An N atom (in F2HN, which has no bond to the surface; bonded to H and 2 F; donating an H bond to N) of reacted NF3 (split into F2HN (with H from the slab, with no bond to the surface) and F (on Ti)) on (111) surface of TiN with a full NH overlayer where the next nitrogen layer would lie (coverage 1.08 per nm²) was studied in r2SCAN ΔSCF on r2SCAN+rVV10 geometries (remark: not checked against measurements; an idealized termination; other products may be lower), where its nitrogen 1s chemical shift (initial-state part, relative to nitrogen bonded to 3 F in NF<sub>3</sub> vapour, after adding the work function of the surface without adsorbates) equals -5.01 eV.